Computed values

r²SCAN+rVV10 gives the band of the C-H stretch of CH2 bonded to two C (mixed with the symmetric C-H stretch of CH2 bonded to two C; one mode per cell) at the reacting site after the step O-H* + Ir(EtCp)(cod) → O-Ir(cod)* + EtCpH (cod = 1,5-cyclooctadiene) on α-cristobalite SiO2(101) with 4.9 single silanols per nm² (1.6 nm² cell) (remark: not checked against measurements; the product may have lower forms) a per-cell infrared absorption intensity for light polarized normal to the surface of 0.5 km/mol.